Calculated properties

We ran LC-ωPBE-D3(BJ)/SMD//B3LYP-D4 on the reaction of SiH2(GeH3)–GeH3 (model compound for SiGe) with HF and the H3O⁺ ion that cleaves the Si–Ge linkage in water (3 further explicit waters, etchant at 1 mol/L, its parts already together, associative path) (remark: this method missed its lab check; no saddle was found, so a constrained structure stands in for it; in ωB97M-V/SMD it lies below a neighboring minimum, so is no barrier from that side) and found that its Gibbs free energy of TS2 (Si–Ge bond cleavage) relative to the separated reactants at 25 °C is 150.0 kJ mol⁻¹.
When the reaction of Si(OSiH3)2F–OSiH3 (model compound for SiO2) with HF and the H3O⁺ ion that cleaves the Si–O linkage in water (3 further explicit waters, etchant at 1 mol/L, its parts already together, associative path) is calculated with ωB97M-V/SMD//B3LYP-D4 (remark: this method missed its lab check; in ωB97M-V/SMD it lies below a neighboring minimum, so is no barrier from that side), the G_rel of the 2nd TS (H transfer, 25 °C, reference: reactants at infinite separation) is 52.4 kJ mol⁻¹.
When the cleavage of the Sc–N bond by H3PO4 in water for the ScCl2(H2O)-NHSc(OH)2(H2O) cluster model of ScN (3 further explicit waters, etchant at 1 mol/L, a path on which the metal first binds the new group) is calculated with PBE0-D3(BJ)/SMD//B3LYP-D4 (remark: this method missed its lab check; no saddle was found, so a constrained structure stands in for it; includes the metal's uptake of water; the metal may hold too few waters; forms with a further bridge, which can be much lower, were left out), the Gibbs free energy of TS2 (Sc–N bond cleavage) relative to the separated reactants at 25 °C is -76.2 kJ mol⁻¹.
When the breaking of the Ge-O bond in a cluster model of GeO2, Ge(OH)3-OGe(OH)3, on reaction with HF2⁻ in the aqueous phase (1 further explicit water, etchant at 1 mol/L, associative path) is calculated with LC-ωPBE-D3(BJ)/SMD//B3LYP-D4 (remark: this method missed its lab check; in ωB97M-V/SMD it lies below a neighboring minimum, so is no barrier from that side; with so few waters the separated reactants lie too high, so the etchant seems too reactive), the G_rel of the 2nd TS (H transfer, 25 °C, reference: reactants at infinite separation) is 13.0 kJ mol⁻¹.